- chlorinated monoclinic HfO2(-111) surface with 2.3 terminal and 6.9 bridging Cl atoms per nm², RuO4 adsorbed, 1.31 nm² supercell, gas pressure 10 Pa: transition-state theory on r2SCAN+rVV10 (remark: not checked against measurements; includes the strain of a crowded layer) base-10 logarithm of the equilibrium fractional coverage of the intact adsorbate at 250 °C, without reactions -8.3
- methylated amorphous SiO2 as a model for SiOCH, with 2.8 Si–CH3 nm⁻² and 1.4 OH nm⁻², bis(1-dimethylamino-2-propoxo)copper adsorbed, 1.45 nm² supercell, gas pressure 10 Pa: transition-state theory on optB88-vdW//r2SCAN+rVV10 (remark: not checked against measurements; one patch of a glass that a learned potential made; the slab may have a lower form) base-10 logarithm of the equilibrium fractional coverage of the intact adsorbate at 250 °C, without reactions -0.2